Simulation summary

Formula & Space group & Theory & ħω_p [eV] & v$_F$,rms [×10⁵ m/s] & Product of resistivity and mean free path [×10⁻¹⁶ Ω m²] & Lowest Drude plasma frequency [eV] & Plasma frequency along the direction where it is highest [eV] & Resistivity–mean free path product along the best axis [×10⁻¹⁶ Ω m²] \\
\hline
monoclinic PtCuSb$_4$ & P2$_1$/c & r2SCAN meta-GGA & 3.92 & 5.46 & 18.8 & 3.69 & 4.04 & 17.3 \\
hexagonal ScCo$_6$P$_4$ & P$\bar{6}$m2 & r2SCAN meta-GGA & 0.39 & 1.35 & 460 & 0.31 & 0.43 & 380 \\
tetragonal Sr$_2$Ir$_3$AgGe$_4$ & P$\bar{4}$m2 & r2SCAN meta-GGA & 3.83 & 4.39 & 15.8 & 2.55 & 4.34 & 12.6 \\
tetragonal CsInGe & P4/nmm & r2SCAN meta-GGA & 2.75 & 7.09 & 50.6 & 0.45 & 3.35 & 34.3 \\
Ag$_{2}$PrSi$_{2}$ & I4/mmm & r2SCAN meta-GGA & 4.45 & 7.90 & 20.6 & 4.17 & 4.58 & 19.8 \\
orthorhombic LaRu$_2$Al$_{10}$ & Cmcm & r2SCAN meta-GGA & 2.21 & 3.75 & 40.9 & 2.05 & 2.32 & 38.2 \\
tetragonal Ag$_6$ZnSb & P4/mmm & r2SCAN meta-GGA & 6.59 & 9.78 & 11.5 & 6.46 & 6.86 & 11.1 \\
orthorhombic Pt$_3$Si$_2$ & Cmcm & r2SCAN meta-GGA & 5.57 & 7.83 & 13.0 & 4.34 & 7.19 & 8.31 \\
monoclinic La$_2$Ga$_3$Ge$_2$ & C2/m & r2SCAN meta-GGA & 3.48 & 5.45 & 24.0 & 2.80 & 3.91 & 19.6 \\
orthorhombic Co$_2$Pd$_2$Pt & Immm & r2SCAN meta-GGA & 5.71 & 5.11 & 9.53 & 4.98 & 6.75 & 6.65 \\
orthorhombic V$_3$Zn & Cmmm & r2SCAN meta-GGA & 4.67 & 3.56 & 8.58 & 3.34 & 5.38 & 6.41 \\
tetragonal Pd$_9$AgBi$_2$ & P4/mmm & r2SCAN meta-GGA & 2.73 & 2.85 & 22.5 & 2.65 & 2.77 & 21.8 \\